Simulation summary

Calculations on tin substituting for antimony (SnSb) (site 6 of 7) in ordered In₀.₂₅Al₀.₇₅As₀.₁₂₅Sb₀.₈₇₅ (P3m1) (1 out of 28) with r²SCAN yield a cell length a of 4.376 Å, a c-axis lattice parameter of 28.93 Å, an average of the 4 shortest interatomic distances from the doping site of 2.679 Å and a per-atom volume change ΔV/V_0 of -0.034 %. With r²SCAN, we obtain for Ge₃NiPt₃SiSr₂ (P4̄m2) a cell length a of 4.322 Å, a c-axis lattice parameter of 10.11 Å, a crystallographic density D_x of 9.368 g/cm3, an average nearest-neighbor distance of 2.654 Å, a mean bond length at the Si site for 4-fold coordination of 2.484 Å and a mean bond length at the Ge site for 4-fold coordination of 2.490 Å. Calculations on ordered Mg₀.₅Zn₀.₅RhGa (P3̄m1) with r²SCAN yield a cell length a of 4.318 Å and a c-axis lattice parameter of 5.341 Å. With r²SCAN, we obtain for Au₂InMg₃ (Pmc2₁) a cell length a of 4.409 Å, a lattice constant b of 8.557 Å, a c-axis lattice parameter of 6.234 Å, a crystallographic density D_x of 8.214 g/cm3, an average nearest-neighbor distance of 2.768 Å and a minimum interatomic distance of 2.705 Å. With r²SCAN, we obtain for Pt7Al (Fm-3m) a cell length a of 7.839 Å. With r²SCAN, we obtain for platinum substituting for aluminum (PtAl) in purple plague (Al₂Au) (1 out of 16) a cell length a of 6.013 Å, an average of the 4 shortest interatomic distances from the doping site of 2.723 Å and a per-atom volume change ΔV/V_0 of 0.385 %. Calculations on BeTe₂Zn (Pmn2₁) with r²SCAN yield a cell length a of 4.154 Å, a lattice constant b of 8.334 Å and a c-axis lattice parameter of 5.886 Å. With r²SCAN, we obtain for Mn4As6S3 (R3m) a cell length a of 6.758 Å and a c-axis lattice parameter of 16.63 Å. Calculations on a freestanding sheet of ordered Ge₀.₄Si₀.₆C with r²SCAN yield a cell length a of 2.902 Å, a lattice constant b of 2.966 Å and a vertical height h between the lowest and highest atoms of 10.65 Å. With r²SCAN, we obtain for tantalum substituting for copper (TaCu) in 2H-AlCuO₂ (P6₃/mmc) (doped with 12.5% tantalum) a cell length a of 2.843 Å, a c-axis lattice parameter of 11.55 Å, an average of the 2 shortest interatomic distances from the doping site of 1.967 Å and a per-atom volume change ΔV/V_0 of 2.106 %. With r²SCAN, we obtain for C₅Hf₄Nb (C2/m) a cell length a of 5.639 Å, a lattice constant b of 3.256 Å and a c-axis lattice parameter of 13.44 Å. Calculations on Ge5Si (P-62m) with HSE yield a cell length a of 6.880 Å, a c-axis lattice parameter of 6.554 Å, a crystallographic density D_x of 4.836 g/cm3, an average nearest-neighbor distance of 2.415 Å and a minimum pair distance r_min (H atoms omitted) of 2.374 Å.